Computed values

Formula; Functional; Remark; Average CN; Average bond length [Å]; Formation energy [eV/atom]; Hydrostatic stress (compression positive) [GPa]
amorphous C40B38N16Si6 at 3.247 g/cm³; r²SCAN+rVV10; a learned potential made the glass; 4.19; 1.617; 0.121; 26